Compound & Space group & Method & Result \\
\hline
C12H19NO4 & P21 & r²SCAN+rVV10 & electron density of states mass 4.8 m_e; effective density of conduction states at 300 K 2.7e+20 per cm³; distance to the next conduction band 0.10 eV; hole mass 30 m_e; hole density of states mass 14 m_e; effective density of valence states at 300 K 1.3e+21 per cm³ \\
rubidium silver cadmium chloride (RbAgCdCl$_4$) & P2$_1$/m & HSE06 & computed band gap 3.78 eV \\
Na$_2$InSbSe$_4$ & P2/m & r²SCAN+rVV10 shifted to the HSE06 gap & computed onset above band gap 0.86 eV; onset of direct absorption at 10 per μm 2.23 eV; direct absorption at 589 nm 4.4 per μm; efficiency of an ideal solar cell 0.5 μm thick by direct absorption 11.1 % \\
lanthanum platinum germanide (La$_3$Pt$_4$Ge$_2$) & C2/m & r2SCAN & states at the Fermi level per eV per atom of its element (La 5d) 0.49; states at the Fermi level per eV per atom of its element (La 4f) 0.088; states at the Fermi level per eV per atom of its element (Pt 5d) 0.28; states at the Fermi level per eV per atom of its element (Ge 4s) 0.040; states at the Fermi level per eV per atom of its element (Ge 4p) 0.78 \\
La-Pt-Au compound LaPt$_2$Au$_3$ & Imm2 & r2SCAN & resistivity times mean free path along worst axis 52.1 ×10⁻¹⁶ Ω m² \\
cesium sodium bismuth arsenide (Cs$_4$Na$_2$BiAs) & P$\bar{6}$m2 & r²SCAN+rVV10 & formation energy -0.50 eV/atom \\
AcIClF & R3m & r²SCAN+rVV10 & distance to the next valence band 0.00 eV \\
ZrMnCo2Ir2Al2 & No. 115 & r2SCAN & mean Bader charge (Zr) 1.65 e; mean Bader charge (Mn) 0.76 e; mean Bader charge (Co) -0.49 e; mean Bader charge (Ir) -2.61 e; mean Bader charge (Al) 1.90 e \\
Ba-Zn-Al compound Ba$_3$Zn$_2$Al$_2$ & Pbcm & r2SCAN & formation energy -0.17 eV/atom \\
C$_{14}$H$_{15}$NO & P$\bar{1}$ & r²SCAN+rVV10 & electrons per atom (filled shells, N 2p) 3.6; band centre from the valence band top (filled shells, N 2p) -5.30 eV \\
tantalum selenide (Ta$_3$Se$_4$) & P6$_3$/m & r2SCAN & colour CIELAB (L*) 70; colour CIELAB (a*) 0.00; colour CIELAB (b*) -1; colour CIELAB (C*) 1 \\
Zr-Cu compound Zr$_3$Cu$_4$ & I4/mmm & r2SCAN & magnetisation 0.038 T; spin polarisation at Fermi level -7 % \\
ThSiH & Cmcm & r2SCAN & width of hyperbolic range 0.00 eV; mean interband ε2 from 800 to 2500 nm 29 \\
barium nickel chromium sulfide (BaNiCrS$_3$) & Cmcm & r2SCAN & field gradient Vzz (Ba) -6.63 ×10²¹ V/m²; field gradient's asymmetry (Ba) 0.64; quadrupole coupling size (Ba) 37.8 MHz; highest NQR line (Ba) 20.2 MHz; field gradient Vzz (Ni) -9.25 ×10²¹ V/m²; field gradient's asymmetry (Ni) 0.05 \\
Cr$_2$SeSBr$_2$ & Pmm2 & HSE06 & computed band gap 1.36 eV \\
tantalum gallium carbide (Ta$_{10}$Ga$_6$C) & P$\bar{3}$1m & r2SCAN & states at Fermi level with spin-orbit coupling 0.53 per eV per atom \\
Sr2Pd4CuSn3 & P-4m2 & r2SCAN & bulk modulus 83 GPa \\
Y-Pd-Ga compound Y$_2$PdGa & P4/mmm & r2SCAN & absorption of a small sphere in water (400 to 700 nm) 20 μm²/μm³; absorption of a small sphere in water (700 to 1350 nm) 6.1 μm²/μm³ \\
Cs$_3$GeS$_3$ & C2/m & r²SCAN+rVV10 & shear modulus 11.9 GPa; Young's modulus 30.1 GPa; Poisson ratio 0.27; density 3.91 g/cm³; hydrostatic bulk modulus 21.2 GPa; universal anisotropy index 0.45 \\
bismuth iron indium oxide (Bi$_2$FeInO$_6$) & R3 & r²SCAN+U shifted to the HSE06 gap & onset of direct absorption at 1 per μm 3.51 eV; computed onset above band gap 0.04 eV; onset of direct absorption at 10 per μm 3.63 eV; direct absorption at 589 nm 0.00 per μm; efficiency of an ideal solar cell 0.5 μm thick by direct absorption 1.2 % \\
Cs4NpPu3Se8 & R-3m & r²SCAN+rVV10 & formation energy -1.81 eV/atom \\
Ba-Sr-Au compound Ba$_8$SrAu$_5$ & C2/m & r2SCAN & states at Fermi level with spin-orbit coupling 0.71 per eV per atom \\
Zn-Ga-Sn compound Zn$_4$GaSn & F$\bar{4}$3m & r2SCAN & interband ε2 (0.5 eV) 144; interband ε2 (0.75 eV) 86; interband ε2 (1 eV) 53; interband ε2 (1.25 eV) 69; interband ε2 (1.5 eV) 36; interband ε2 (2 eV) 16 \\
Rh-Ir compound Rh$_3$Ir$_5$ & P4/mmm & r2SCAN & shear modulus 209 GPa; Young's modulus 521 GPa; Poisson ratio 0.25; density 18.8 g/cm³; hydrostatic bulk modulus 341 GPa; universal anisotropy index 0.18 \\
Ti-Ir compound Ti$_3$Ir & Immm & r2SCAN & formation energy -0.61 eV/atom \\
UK$_3$F$_7$ & I4$_1$/a & HSE06 & sizes of the largest moments within atomic spheres (U) 1.65 μB \\
Ca-Y-Co compound CaY$_3$Co & Pm$\bar{3}$m & r2SCAN & reflectance (450 nm) 54 %; reflectance (550 nm) 51 %; reflectance (633 nm) 56 %; reflectance (650 nm) 56 % \\
Ti4O & Pmmm & r2SCAN & reflectance (450 nm) 54 %; reflectance (550 nm) 58 %; reflectance (633 nm) 58 %; reflectance (650 nm) 58 % \\
Ag2BeSiSe4 & I-4 & r²SCAN shifted to the HSE06 gap & refractive index at long wavelengths 2.57; electronic permittivity 6.59; refractive index at 589 nm 2.76; birefringence at long wavelengths 0.075; birefringence at 589 nm 0.071; onset of direct absorption at 1 per μm 2.65 eV \\
C$_{10}$H$_{10}$O$_5$Pb & P$\bar{1}$ & r²SCAN+rVV10 & electron mass within layers 1.6 m_e; electron density of states mass 1.7 m_e; effective density of conduction states at 300 K 5.5e+19 per cm³; distance to the next conduction band 0.25 eV; hole mass 2.1 m_e; hole mass within layers 2.0 m_e \\
Nb-Ni-Zn compound NbNi$_2$Zn & P4/mmm & r2SCAN & permittivity at 633 nm (ε1) -8.8; permittivity at 633 nm (ε2) 23 \\
magnesium nickel arsenide (MgNi$_5$As$_3$) & Cmcm & r2SCAN & interband ε2 (3 eV) 9.2; interband ε2 (5 eV) 7.4 \\